| compound | space group | case | functional | remark | result |
|---|---|---|---|---|---|
| Pd7Nb(100) surface | I4/mmm | 3.9 Å thick layer | HSE06 | - | calculated electronic band gap 0.0 eV |
| MgSr2S3(10-10) surface | P-3m1 | 14.0 Å thick layer | PBEsol | - | IP 4.3 eV |
| CrPt3 | P63/mmc | (0001) surface, 11.2 Å film | PBEsol | - | γ_surf 2.0 J/m^2 |
| V8Cr | I4/mmm | (100) surface, 13.3 Å film | LDA | - | E_vac − EF 4.1 eV |
| Sr2SiO4 | Fddd | (010) surface, 10.2 Å film | HSE06 | - | IP 5.8 eV |
| AuHf4GeN2(11-20) surface | P-6m2 | 6.4 Å thick layer | PBEsol | - | E_vac − EF 3.6 eV |
| Al2TaTi3C2(11-20) surface | P3m1 | 4.6 Å thick layer | r2SCAN | - | E_vac − EF 3.8 eV |
| Ca4LiB3N6 | Im-3m | Sb replacing Ca (Sb_Ca), with 12.5% antimony | PBEsol | doubtful: a label or description may not fit the structure that was computed | average bond length at the dopant site (6 nearest neighbors) 2.562 Å |
| CZTS | I-42m | Cr replacing Zn (Cr_Zn), substituted fraction x = 1/5 | LDA | - | total spin moment ms of the cell 3.926 μB; maximum spin magnetic moment on a single atom 3.460 μB |
| PdNi3 | C2/m | (010) surface, 3.9 Å film | r2SCAN | - | mean density of states in a window of roughly ±0.2 eV centred on EF 1.107 states/eV per atom; degree of spin polarisation around EF -69.07 %; maximum spin magnetic moment on a single atom 0.951 μB |
| Sn2Zn3Pt2 | P63/mmc | In replacing Zn (In_Zn) (9-fold site), substituted fraction x = 1/18 | PBEsol | - | energy of substitution 0.5 eV |
| AlRuMnTi(110) surface | F-43m | 4.2 Å thick layer | MS-B86bl | doubtful | mean density of states in a window of roughly ±0.2 eV centred on EF 0.664 states/eV per atom; degree of spin polarisation around EF -31.18 %; maximum spin magnetic moment on a single atom 3.301 μB |
| VTi2C2(001) surface | C2/m | 11.0 Å thick layer | PET-OMAD-S (machine-learned potential) | - | γ_surf 2.4 J/m^2 |
| La3GeS2(11-20) surface | P-3m1 | 4.2 Å thick layer | LDA | doubtful: it includes the strain energy of another functional's geometry | γ_surf 1.1 J/m^2 |
| Pd8Cr | I4/mmm | - | PBEsol | - | ρ_calc 11.65 g/cm^3; ⟨dNN⟩ 2.691 Å; lattice parameter a 8.186 Å; c 3.844 Å; average bond length from Pd to its 12 closest atoms 2.728 Å |
| Sn4FeMn(100) surface | I422 | 6.5 Å thick layer | r2SCAN | - | mean density of states in a window of roughly ±0.2 eV centred on EF 0.523 states/eV per atom; degree of spin polarisation around EF -32.98 %; maximum spin magnetic moment on a single atom 3.528 μB |